Computed values

Formula  Symmetry  Method  Shear modulus [GPa]  Young's modulus [GPa]
CuMg11Ni12O24  C2/m  r²SCAN+U  100  255
Mg3Mn2Ti5N10  P21/m  r2SCAN  165  398
GdCuO3  R-3c  r2SCAN  77  203
In4HfRu(BO3)6  P-1  r2SCAN  79  207
Tl2SrTi2O6  I4/mmm  PBEsol  16  45
LiRhZnSn  F-43m  r²SCAN+rVV10  37  101
Li2SbAsO4F4  P-1  r²SCAN+rVV10  74  179
Li6MgTe4  Fd-3m  r²SCAN+rVV10  14  35